Computed values

a-In-Ga-O (cation ratio In:Ga = 1:5), O atom (bonded to 1 In and 2 Ga; 3.13 Å from the defect) at interstitial H (charge +1; as a hydroxyl; nearest metals Ga at 2.3 Å, Ga at 2.4 Å, Ga at 2.5 Å, In at 3.1 Å and In at 3.2 Å) by LAK on r²SCAN geometries (remark: such values missed their lab check; a learned potential made the glass) -> ¹⁷O C_Q 5.41 MHz
amorphous InGaZnO4 (cooled at 270 K/ps), O atom (bonded to 1 In and 3 Zn; to 1 In and 2 Zn without the defect; 2.49 Å from the defect) at interstitial H (charge +1; as a hydroxyl; nearest metals Ga at 2.5 Å, In at 2.7 Å, Zn at 3.0 Å, In at 3.2 Å and Ga at 3.6 Å) by r²SCAN (remark: such values missed their lab check; a learned potential made the glass) -> ¹⁷O C_Q 3.41 MHz, electric-field-gradient (EFG) asymmetry η 0.22
AlN(10-10), with one NH2 on each top Al and one H on each top N, band of the N-H stretch of hydrogen-bonded NH bonded to three Al (one mode per cell) at the reacting site after the step N-H* + MoO2Cl2 → N-MoO2Cl* + HCl, 0.9 nm² cell by rev-vdW-DF2 (remark: the product may have lower forms) -> d_avg of the bonds involved in the stretching mode 1.044 Å
step H₂* + O* → OH* + H* on Mo(110) with a preadsorbed O coverage of 8.0 nm⁻², in-plane cell area 1.12 nm² by harmonic transition-state theory on optB88-vdW//rev-vdW-DF2 (remark: the same calculation in rev-vdW-DF2 missed its lab check on clean surfaces' barriers; the layer rearranges into a higher form than its reference, and a lower one may exist) -> log10 of the forward reaction rate per site in s⁻¹ at unit coverages and 200 °C 0.8, log10 of the forward reaction rate per site in s⁻¹ at unit coverages and 300 °C 2.4, log10 of the forward reaction rate per site in s⁻¹ at unit coverages and 400 °C 3.6, lg(k_rev/s⁻¹) at 300 °C, site-normalised, unit coverages 4.4
polar Pca2₁ phase of HfO₂ with 6.25 cat.% La and 3.12 cat.% W, fully relaxed Hf₂₉La₂WO₆₄ supercell, one special quasi-random structure by r²SCAN+rVV10 (remark: not checked against measurements) -> calculated electronic band gap (counting any defect levels) 2.90 eV
W(110) (clean surface), pyrrole adsorbed, A = 1.13 nm² per cell by r²SCAN+rVV10 -> closest C···W contact, C of the molecule to W of the surface 2.19 Å, closest N···W contact, N of the molecule to W of the surface 2.21 Å, adsorption-induced strain of the molecule's most stretched C–C bond 9 %, net molecular charge in the adsorbed state (Bader partitioning) -1.10 e
non-crystalline In–Ga–Zn oxide with [In]:[Ga]:[Zn] = 3:1:2, In atom (neighbours O at 2.12, 2.12 and 2.16 Å; H at 2.25 Å; nearest metal In at 3.11 Å; 1.95 Å from the defect) with the most spin in its sphere at an O vacancy holding one H (charge 0; as H on metal; the missing O was bonded to 3 In; nearest metals In at 2.0 Å, In at 2.2 Å, In at 2.4 Å, Zn at 3.4 Å and Zn at 3.5 Å) by HSE06 on r²SCAN geometries (remark: a learned potential made the glass; it may ionize in a larger cell; this form is never the stable one in HSE06) -> site-projected s spin magnetisation (PAW sphere) 0.250 electrons, spin-up minus spin-down p occupancy of the atom's PAW sphere 0.070 electrons, net spin of d character in the atom's projector augmented-wave sphere -0.001 electrons
C_i at the asymmetric Σ17 61.9° (1 5̄ 5)/(7̄ 1̄ 1) GB in fluorite CoSi₂, number 2 of 107 candidate sites, most stable first, ranked by a machine-learned force field, solute areal density 0.99 nm⁻² by PBEsol + Landauer transport (remark: the same calculation in r2SCAN missed its lab check on pure metals' clean boundaries; may depend on the cell's size; may not be converged) -> segregation-induced change in GB specific resistance -0.26 fΩ m², specific resistance 2.60 fΩ m², 1 − T̄ for electrons incident from the (1 5̄ 5) grain (T̄ = mean transmission probability) 67.7 %, 1 − T̄ for electrons incident from the (7̄ 1̄ 1) grain (T̄ = mean transmission probability) 67.5 %, Landauer conductance per unit cross-sectional area 0.2604 ×10¹⁵ S/m²
isolated system of one neutral nitrogen atom and one neutral selenium atom, state: lowest found, energy reference: free atoms by scalar-relativistic ωB97M-V (remark: not checked against measurements) -> interaction energy ΔE_int at 1.5 Å -3.098 eV
the aqueous cleavage of the Si-N bond of Si(OH)2-NH in the ring Si(OH)2NH(SiH2NH) (a cluster model of silicon nitride) by H3PO4, 3 further explicit waters, etchant at 1 mol/L, associative path by ωB97M-V/C-PCM//B3LYP-D4 (remark: this method missed its lab check; no saddle was found, so a constrained structure stands in for it) -> first transition-state Gibbs energy referenced to infinitely separated reactants (silicon–oxygen bond formation and 3 hydrogen transfers, 25 °C) 9.5 kJ mol⁻¹
the aqueous cleavage of the Si-Cl bond of Si(SiH3)3-Cl (a cluster model of silicon after a halogen's etch) by F⁻, 1 further explicit water, etchant at 1 mol/L, associative path by ωB97M-V/C-PCM//B3LYP-D4 (remark: this method missed its lab check; with so few waters the separated reactants lie too high, so the etchant seems too reactive) -> Gibbs free energy of the reactant complex relative to the separated reactants at 25 °C 19.4 kJ mol⁻¹, free energy of the adduct intermediate relative to the isolated reactants at 25 °C -75.9 kJ mol⁻¹, G(product complex) − G(separated reactants) at 25 °C -79.3 kJ mol⁻¹
gas-phase GeH₃(OH) fragmenting into GeH₂(OH) and atomic hydrogen by ωB97M-V//ωB97X-D3(BJ) (remark: not checked against measurements) -> 0 K bond dissociation energy 3.48 eV
gas-phase dissociative electron attachment e⁻ + InEt2Cl → InEt2 + Cl⁻ by PBE0-D3(BJ)//ωB97X-D3(BJ) (remark: not checked against measurements) -> 0 K thermochemical threshold energy 0.78 eV
reaction Cu(dmap)2* → Cu(CH3N(CH3)CH2C(CH3)O)(dmap)* + H* on Al-terminated θ-CuAl2(001) precovered with 21.9 Cu per nm², 1.83 nm² cell, dmap: 1-dimethylamino-2-propoxide by harmonic transition-state theory on rev-vdW-DF2 (remark: this method missed its lab check on clean surfaces' barriers; the surface itself rearranges; a bond is so stretched that an adsorbate may be little more than its pieces; the layer has a lower arrangement that the search missed; the barrier may be far too high, as the path may not begin at the reactant's lowest pose; the layer rearranges into a lower form than its reference; the layer is metastable; may be too fast, as any rise to the separated fragments isn't counted) -> log10 of the forward rate constant in s⁻¹ at 200 °C 1.0, log10 of the forward rate constant in s⁻¹ at 300 °C 3.2, log10 of the forward rate constant in s⁻¹ at 400 °C 4.8
Cu [Fm-3m], interstitial C, most stable site, C next to 6 Cu by r²SCAN -> lowest of the three local vibrational mode energies of C (host atoms fixed) 73 meV, energy quantum of the second-highest of the three localised carbon vibrations with the host held fixed 73 meV, highest vibrational mode energy ħω of C (host atoms fixed) 73 meV
an O vacancy with added Cl near the interface of amorphous Al2O3 on amorphous InGaZnO4, 6.4 Å into the amorphous InGaZnO4 from interface 1 by HSE (remark: one site in one model; a metastable level; the glass itself may hold the carrier; includes a wider rearrangement of the stack; this method missed its lab check) -> E_t − E_v (+2/+1), a-InGaZnO₄ 0.96 eV
tetragonal LuCuAs₂ [P4/nmm], at the r2SCAN equilibrium geometry by r²SCAN + SOC + Boltzmann transport with a constant relaxation time (remark: the same calculation in r2SCAN missed its lab check on Hall coefficients for a constant mean free path; the mean Hall coefficient's sign depends on the scattering that is assumed; so anisotropic that a polycrystal's value can lie far from the mean) -> normal Hall coefficient at 295 K (low field along a, negative for n-type conduction) -12.3 ×10⁻¹⁰ m³/C, weak-field ordinary Hall constant at 295 K for a c-axis field (positive if hole-like) 0.294 ×10⁻¹⁰ m³/C, directionally averaged low-field Hall coefficient R_0 at T = 295 K -8.12 ×10⁻¹⁰ m³/C
hydroxylated monoclinic HfO2(-111), with 2.3 terminal OH and 2.3 bridging OH per nm², band of the rock of CH3 bonded to C (mixed with the twist of CH2 bonded to C and Zn; the higher in wavenumber of 2 such; one mode per cell) at the reacting site after the step O-H* + ZnEt2 → O-ZnEt* + C2H6, 1.3 nm² cell by rev-vdW-DF2 (remark: not checked against measurements; the product may have lower forms) -> absolute IR intensity A per cell (E-field perpendicular to the surface) 0.3 km/mol
polar orthorhombic (Pca21) ZrO2 with N on 3.12% of the anion sites and compensating vacancies on 1.56% of the O sites, (111) film at +2% biaxial strain, Zr32O61N2 cell by r²SCAN+rVV10 -> average transverse effective charge Z*_T of Zr 5.33 e, average transverse effective charge Z*_T of O -2.69 e, average transverse effective charge Z*_T of N -3.16 e
gaseous ZnMe2(SMe2), name: (dimethyl sulfide)dimethylzinc by PBE0-D3(BJ)//ωB97X-D3(BJ) (remark: not checked against measurements; the ion is at best metastable) -> vertical detachment energy (VDE) of the anion as a loosely bound fragment complex 3.30 eV
the gas-phase dissociative ionization e⁻ + RhOI2 → RhI2⁺ (rearranged) + O + 2 e⁻ by ωB97M-V//ωB97X-D3(BJ) (remark: not checked against measurements; unsure, as CCSD(T) disagrees) -> 0 K thermochemical threshold energy 11.90 eV
amorphous In-Ga-Zn oxide (In:Ga:Zn = 5:1:6), O atom (bonded to 1 Ga and 3 Zn at 1.83 to 2.15 Å), defect-free, quenched sample 3 by r²SCAN (remark: such values missed their lab check; a learned potential made the glass) -> ¹⁷O C_Q -2.56 MHz, electric-field-gradient (EFG) asymmetry η 0.51
amorphous Al2O3 with 7.2 OH per nm², surface Al atom (bonded to 4 O, and to C of the adsorbate; 1.5 Å below the adsorbate-free surface's top heavy atom) beside reacted ZnEt2 (split into C2H5Zn (on O) and C2H5 (on Al)), coverage 0.45 per nm² by PBEsol ΔSCF on r²SCAN+rVV10 geometries (remark: its lab check passed, but had no case like this; one small patch, and a learned potential made the glass; the surface is metastable, as it has a lower form; its calibration, in a metal, may not carry over; other products may be lower) -> Al 2p3/2 binding energy (referenced to the vacuum level of the adsorbate-free surface, calibrated to one measured line) 78.66 eV
SrAuSi3 [I4mm], r2SCAN structure by r²SCAN + Boltzmann transport with a constant mean free path (remark: not checked against measurements) -> orbital contribution to the transverse MR ratio (3-axis avg., B·λ = 100 T·nm) 1.4 %, orbital contribution to the transverse MR ratio (3-axis avg., B·λ = 1000 T·nm) 22 %, orbital Δρ/ρ (B ∥ I, three-axis average, Bℓ = 100 T nm) 0.76 %, orbital Δρ/ρ (B ∥ I, three-axis average, Bℓ = 1000 T nm) 5.5 %
diamond cubic Si [Fd-3m], interstitial Sc, charge 0, spin 3/2, about Td symmetry, nucleus: Si with 4 Si at 2.35 Å, 9.73 Å from the atom with the most spin, mean of 12 alike by HSE (remark: the ground state is unsure; sensitive to the k-mesh; the isotropic part lacks core polarization) -> A_iso(²⁹Si) -3.38 MHz, b(²⁹Si) (A∥ = a + 2b) -0.05 MHz
glassy Ga₂O₃, Ga atom (bonded to 4 O; 2.58 Å from the defect) at interstitial H (charge -1; as a hydroxyl; nearest metals Ga at 2.3 Å, Ga at 2.5 Å, Ga at 2.6 Å, Ga at 2.9 Å and Ga at 3.2 Å) by r²SCAN (remark: not checked against measurements; a learned potential made the glass; metals trap two of the electrons, and in HSE06 such forms are almost never as stable as charge +1; includes a lasting rearrangement of the glass; without the cell's charged background, about 0.2 eV higher per unit of positive charge; with the core hole its sign may differ) -> initial-state Ga 1s core-level binding energy shift relative to the Ga average in the defect-free film 0.50 eV, initial-state ΔBE(Ga 1s) vs. the same atom without the defect 0.29 eV
gas-phase reaction TiEtCl3 → TiEtCl2 + Cl by CCSD(T)//PBE0-D3(BJ) -> BDE at 298 K 413.8 kJ mol⁻¹
the reaction CH2C* → CH2* + C* on Ni/Si-terminated NiSi(010) (axes b < a < c) by rev-vdW-DF2 (remark: this method missed its lab check) -> activation energy from the adsorbed reactant 1.87 eV
amorphous Ga-Zn oxide (Ga:Zn = 1:1), Ga atom (neighbours O at 1.86, 1.91 and 2.07 Å; nearest metal Zn at 3.17 Å; 1.57 Å from the defect) with the most spin in its sphere at an O vacancy (charge +1; the missing O was bonded to 2 Ga and 1 Zn; nearest metals Ga at 1.6 Å, Zn at 2.6 Å, Ga at 2.7 Å, Ga at 3.1 Å and Zn at 3.2 Å) by HSE06 on r²SCAN geometries (remark: a learned potential made the glass; this form is never the stable one in HSE06) -> site-projected s spin magnetisation (PAW sphere) 0.221 electrons, spin-up minus spin-down p occupancy of the atom's PAW sphere 0.118 electrons, net spin of d character in the atom's projector augmented-wave sphere 0.003 electrons
non-crystalline In–Ga–Zn oxide with [In]:[Ga]:[Zn] = 5:1:3, O atom (bonded to 4 In at 2.14 to 2.26 Å), non-defective cell, melt-quench realization 2 by r²SCAN (remark: such values missed their lab check; a learned potential made the glass) -> ¹⁷O C_Q -2.63 MHz, electric-field-gradient (EFG) asymmetry η 0.39
Si substituting for Cu at the coincidence interface of Al-terminated θ-CuAl2(001) with O-terminated α-quartz SiO2(0001), most compressed Cu site substituted (one solute per 1.08 nm²), 3:5 commensurate cells, misorientation 15°, SiO₂ strains 3.5% and -0.4% by r²SCAN (remark: not checked against measurements; an idealized interface, with no sites tried inside the SiO2; the partner has distorted) -> solute segregation energy, referenced to a substitutional site in bulk CuAl₂ (negative values favour segregation) 0.13 eV
gaseous RuCp(SiH3)(CO)2, name: dicarbonyl(cyclopentadienyl)(silyl)ruthenium by ωB97X-D3(BJ) -> charge on the Ru atom from Hirshfeld population analysis (HPA) 0.25 e, total Hirshfeld charge of the cyclopentadienyl group 0.03 e, summed Hirshfeld charge of the atoms in the silyl ligand -0.17 e, net charge on each carbonyl ligand from Hirshfeld population analysis -0.06 e